Simulation summary

2H-WSe2, N-O pair (N_{Se}–O_{Se}), 2H stacking, experimental cell dimensions, defect charge -1, trigonal C3v configuration by PBEsol → interatomic distance d_N–W from the defect N, averaged over 3 adjacent W atoms 2.018 Å, interatomic distance d_O–W from the defect O, averaged over 3 adjacent W atoms 2.088 Å